CaBaSiS₄ [P2₁/m, monoclinic] was studied in r²SCAN, where its Eg (r2SCAN, no SOC) equals 3.03 eV. Ga₂CuAsS₂ [I-4m2, tetragonal] was studied in r²SCAN, where its Eg (r2SCAN, no SOC) equals 0.40 eV. chalcopyrite ZnGeSb2 [I-42d] was studied in r²SCAN, where its Eg (r2SCAN, no SOC) equals 0.23 eV. C₁₂H₁₈N₄O₆U [P-1, triclinic] was studied in r²SCAN, where its Eg (r2SCAN, no SOC) equals 2.03 eV. Within r²SCAN, BeY₂O₄ [Pnma, orthorhombic] is found to have an Eg (r2SCAN, no SOC) of 4.73 eV. AlTlTe₂ [I4/mcm, tetragonal] was studied in r²SCAN, where its Eg (r2SCAN, no SOC) equals 0.90 eV. ScHS [P-6m2, hexagonal] was studied in r²SCAN, where its Eg (r2SCAN, no SOC) equals 1.23 eV. PdCs₂At₂Cl₄ [I4/mmm, tetragonal] was studied in r²SCAN, where its Eg (r2SCAN, no SOC) equals 0.81 eV. Within r²SCAN, Bi3O2Se3 [I4/mmm] is found to have an Eg (r2SCAN, no SOC) of 0.61 eV. LiBi4Nb3O14 [C2/c] was studied in r²SCAN, where its Eg (r2SCAN, no SOC) equals 3.20 eV. In experiments on LiBi4Nb3O14 (C2/c), the band gap is 3.0 eV. B1 thallium chloride was studied in r²SCAN, where its Eg (r2SCAN, no SOC) equals 2.59 eV. In the lab, TlCl (Pm-3m) shows a band gap of 3.22 eV (indirect). SrZr(PO4)2 [P-1] was studied in r²SCAN, where its Eg (r2SCAN, no SOC) equals 4.87 eV.